Formula; Method; Remark; Binding energy at the global-minimum site with respect to the free atom, positive if bound [eV]; ΔETS for atom permeation, referenced to the gas-phase atom [eV]; Energy at the global minimum site vs. adatom on the pristine sheet [eV]; Energy difference between the penetration transition state and an adatom on the pristine sheet, positive if the transition state is higher [eV]
one Nb atom on free-standing monolayer 1T-ZrS2 with one S vacancy in the upper face; RPBE on r2SCAN+rVV10 geometries; the same calculation in r2SCAN+rVV10 missed its lab check; 5.09; -3.18; -0.17; 1.74